first transition state for aqueous cleavage of the Sn-O bond in Sn(OH)F2-OSn(OH)3, a cluster model of SnO2, by H2O2 with its O-O bond intact, 3 further explicit waters, etchant at 1 mol/L, a path on which the metal first binds the new group; at this point: Sn-O forms | B3LYP-D4/C-PCM | Sn-O bond distance (bond to the leaving group) 2.087 Å | imaginary frequency magnitude 76 1/cm | Sn···O distance for the bond being formed 3.282 Å | ∠(incoming group···central atom–leaving group) 75 deg
first intermediate species in the splitting of the Sn–O linkage of Sn(OH)3–OSn(OH)3 (a molecular cluster model of SnO2) by HF attack in water, 6 further explicit waters, etchant at 1 mol/L, a path on which the metal first binds the new group; at this point: with the bond whole and a new group other than water on the metal | B3LYP-D4/C-PCM | Sn-O bond distance (bond to the leaving group) 2.124 Å | interatomic distance between Sn and F in the new bond 2.017 Å | new bond–leaving group bond angle 171 deg